[HISS] titanium vanadium oxide (TiVO4) (Pmma), (110) surface plane, t_film = 4.0 Å: net magnetic moment = 0.17 μB/atom
[vdW-DF2] molybdenum(IV) oxide (MoO2) (Fm-3m): largest spin moment on one atom = 1.687 μB
[r2SCANh] InGa2P3 (P3m1), neutral Ga vacancy (site 3 of 4), 36-atom cell: theoretical gap between filled and empty levels = 0.000 eV
[MACE-MPA-0 (machine-learned potential)] δ-Al3Pd2, vanadium substitutional on Pd, substituted fraction x = 1/18: substitution energy = 2.29 eV
[DFT-r2SCAN] thorium monoantimonide (ThSb) (Pm-3m), (110) surface plane, t_film = 8.1 Å: density of states within about 0.2 eV of the Fermi level = 0.905 states/eV per atom
[DFT-r2SCAN] ordered TaPd9In0.5Ga1.5 (I4/mmm): density of states within about 0.4 eV of the Fermi level = 0.416 states/eV per atom, energy of mixing from TaPd9Ga2 and TaPd9In2 in the I4/mmm structure = 4.114 meV/atom
[MACE-MPA-0 (machine-learned potential)] NbVMo2 (Fm-3m), neutral Mo-on-Nb antisite, 32-atom cell, from the pure elements: formation energy = -0.02 eV
[MS-B86bl] hafnium nickel silicide (Hf2Ni12Si7) (P-3): density of states within about 0.4 eV of the Fermi level = 0.484 states/eV per atom
[DFT-r2SCAN] intermetallic W2Mo2Ir3Pt (Pmm2), neutral antisite Pt on the Mo sublattice (PtMo), cell size N_atoms = 32: density of states within about 0.4 eV of the Fermi level = 0.547 states/eV per atom
[DFT-HSE06] potassium scandium sulfide (KScS2) (R-3m), (11-20) surface plane, t_film = 5.7 Å: mean distance to the nearest neighbour = 2.649 Å, distance between the film's outermost nuclei = 4.632 Å, shortest distance between two atoms = 2.412 Å
[HISS] Ta2W3S10 (P1), O substituting for S (site 10 of 10), 1 in 20: density of states within about 0.4 eV of the Fermi level = 0.155 states/eV per atom
[DFT-HSE06] Ir2Co3 (I4/mmm), (110) surface, 3.7 Å film: density of states within about 0.2 eV of the Fermi level = 0.380 states/eV per atom, spin polarisation near the Fermi level = -8.53 %, largest spin moment on one atom = 2.198 μB